Computed values

crystal & space group & case & functional & substitutional energy [eV] \\
\hline
LuVO4 & C2/c & La substituting for Lu, 1 in 4 & DFT (r2SCAN) & 0.1 \\
Re2SSe2Te & No. 2 & Cr substituting for Re (next to 3 Re, 1 S, 3 Se and 2 Te), 1 out of 12 & PET-OMat-S+D3(BJ) (machine-learned potential) & -0.4 \\